First-principles data

Zn₃Zr₃N (Fd3̄m), Zr-site Cd (CdZr), 1 in 12 by r2SCAN meta-GGA => lattice constant a 12.09 Å, mean distance from the doped site to its 2 nearest neighbours 2.499 Å, change in volume per atom 0.294 %
Ru₂CeP₂ (I4/mmm), P-site Se (SeP), 1 in 10 by r2SCAN meta-GGA => lattice constant a 4.020 Å, lattice constant c 10.41 Å, mean distance from the doped site to its 5 nearest neighbours 2.587 Å, change in volume per atom 5.014 %
infinite-layer CuCaO₂, Cu-site Ta (TaCu), 1 in 8 by r2SCAN meta-GGA => lattice constant a 3.892 Å, lattice constant c 3.159 Å, mean distance from the doped site to its 4 nearest neighbours 1.932 Å, change in volume per atom 2.901 %
ZnCd₂Mg₂Te₅ (I4̄m2), Cd-site In (InCd), 25% In by r2SCAN meta-GGA => lattice constant a 4.561 Å, lattice constant c 32.64 Å, mean distance from the doped site to its 4 nearest neighbours 2.970 Å, change in volume per atom 1.954 %
Al₆CoSi₂ (P31m) by r2SCAN meta-GGA => lattice constant a 6.555 Å, lattice constant c 3.650 Å
AlIr₂NbCa (F222) by r2SCAN meta-GGA => lattice constant a 5.893 Å, lattice constant b 5.894 Å, lattice constant c 11.09 Å, density 9.385 g/cm³, mean distance to the nearest neighbour 2.692 Å, mean distance from Al to its 4 nearest neighbours 2.562 Å
infinite-layer barium cuprate by r2SCAN meta-GGA => lattice constant a 3.966 Å, lattice constant c 3.831 Å, density 6.416 g/cm³, mean distance to the nearest neighbour 2.177 Å, mean distance from O to its 2 nearest neighbours 1.983 Å; vs expt.: BaCuO2 (infinite-layer, P4/mmm): c = 4.08 Å (film, epitaxial on SrTiO3)
LiF2H (P63/mmc) by r2SCAN meta-GGA => lattice constant a 2.937 Å, lattice constant c 8.745 Å
HfBa₂O₄ (I4/mmm) by r2SCAN meta-GGA => lattice constant a 4.166 Å, lattice constant c 13.48 Å, density 7.339 g/cm³, mean distance to the nearest neighbour 2.250 Å, shortest distance between two atoms 2.083 Å
Y3Co7Si2 (C2/m), Ga substituting for Si, 1 in 6 by r2SCAN meta-GGA => lattice constant a 8.879 Å, lattice constant b 5.127 Å, lattice constant c 8.263 Å, mean distance from the doped site to its 6 nearest neighbours 2.424 Å, change in volume per atom 0.717 %
Al₃AuCa₃Ge₂ (P31m) by r2SCAN meta-GGA => lattice constant a 6.995 Å, lattice constant c 4.379 Å
RhFeS₄ (P2₁/c) by r2SCAN meta-GGA => lattice constant a 5.550 Å, lattice constant b 5.548 Å, lattice constant c 5.547 Å